Simulation summary

According to r2SCAN, Mo2TcAl2Si4 in C222 has a net spin moment of 0.00 μB/atom.

According to r2SCAN, IrO2 in I4/m has a net spin moment of 0.00 μB/atom.

According to r2SCAN+rVV10, the K-Pd-Bi compound K₃Pd₄Bi₄ in Pm, no. 6 has a net spin moment of 0.00 μB/atom.

According to r2SCAN, gallium antimonate in P4̄2₁m, no. 113 has a net spin moment of 0.00 μB/atom.

According to r2SCAN, Ag₃GeTe₄ in I4̄2m, no. 121 has a net spin moment of 0.00 μB/atom.

According to r2SCAN, SrNi4Si in P-6m2 has a net spin moment of 0.00 μB/atom.

At the r2SCAN level, Li4ZnWN4 in Pmmn shows a net spin moment of 0.00 μB/atom.

At the r2SCAN level, ZrTi₂H₃ (zirconium titanium hydride) in R3̄m, no. 166 shows a net spin moment of 0.17 μB/atom.

According to r2SCAN, PdGaO₂ (palladium gallium oxide) in R3̄m, no. 166 has a net spin moment of 0.00 μB/atom.

At the vdW-DF3-opt2 level, lithium hydrogen sulfide in Ama2, no. 40 shows a net spin moment of 0.00 μB/atom.

According to r2SCAN, Rb2PtH6 in Fm-3m has a net spin moment of 0.00 μB/atom.

According to r2SCAN+rVV10, HgMnS₂ (mercury manganese sulfide) in R3m, no. 160 has a net spin moment of 0.00 μB/atom.

According to r2SCAN+D4, SbS3F5 in C2 has a net spin moment of 0.00 μB/atom.

At the optB86b-vdW level, Tl2SnGeI6 in R3 shows a net spin moment of 0.00 μB/atom.

According to r2SCAN, Tb₄Sb₃ (terbium antimonide) in I4̄3d, no. 220 (remark: 4f moments left out) has a net spin moment of 0.00 μB/atom.

At the r2SCAN+rVV10 level, CuAu₃S₂ (copper gold sulfide) in R3̄m, no. 166 shows a net spin moment of 0.00 μB/atom.

According to r2SCAN, CsCu4P2 in R-3m has a net spin moment of 0.00 μB/atom.

At the r2SCAN+rVV10 level, KCrTe₃ (potassium chromium telluride) in Cmcm, no. 63 (remark: the magnetic order is undecided) shows a net spin moment of 0.58 μB/atom.

At the HSE06 level, KAgSe (potassium silver selenide) in P4/nmm, no. 129 shows a net spin moment of 0.00 μB/atom.

According to r2SCAN+rVV10, nickel(II) chromate in P2/c, no. 13 has a net spin moment of 0.00 μB/atom.

At the r2SCAN level, Li₆Nd₈Ti₁₆O₄₇ (lithium neodymium titanium oxide) in Pm, no. 6 (remark: 4f moments left out) shows a net spin moment of 0.00 μB/atom.

At the r2SCAN level, BrCl₂La₂N in C2/c, no. 15 shows a net spin moment of 0.00 μB/atom.

At the PBEsol level, Li₂CaSi (lithium calcium silicide) in Fm3̄m, no. 225 shows a net spin moment of 0.00 μB/atom.

At the r2SCAN+rVV10 level, K3Cu4S4 in P2/m shows a net spin moment of 0.00 μB/atom.

At the HSE06 level, BF₆K₂Na in Fm3̄m, no. 225 shows a net spin moment of 0.00 μB/atom.

At the r2SCAN+rVV10 level, Rb₂Sn₂S₅ (rubidium tin sulfide) in Cmcm, no. 63 shows a net spin moment of 0.00 μB/atom.

According to r2SCAN, Mg6SbP2 in Immm has a net spin moment of 0.00 μB/atom.

According to r2SCAN, the Lu-Zr-Ni compound LuZr₃Ni₂ in Cmmm, no. 65 has a net spin moment of 0.07 μB/atom.

According to r2SCAN+rVV10, Cs2ZrI6 in P-3m1 has a net spin moment of 0.00 μB/atom.

According to HSE06, LiAg₃O₂ (lithium silver oxide) in Ibam, no. 72 has a net spin moment of 0.00 μB/atom.

At the r2SCAN level, K2NiF4-type dipotassium tetrafluorozincate shows a net spin moment of 0.00 μB/atom.

At the r2SCAN+rVV10 level, Br₆Hg₃Te₂Zr in R3̄m, no. 166 shows a net spin moment of 0.00 μB/atom.